DFT results

Σ5 (310)[001] symmetric tilt coincidence-site-lattice boundary in CsCl-type IrAl with Al occupying the Ir site, antisite on the Ir sublattice, 2.1 Å from the boundary plane, areal density 1/0.85 nm⁻²
functional: r2SCAN meta-GGA
remark: not checked against measurements
segregation energy E_seg (zero: solute substituting in bulk IrAl, negative: bound): -0.52 eV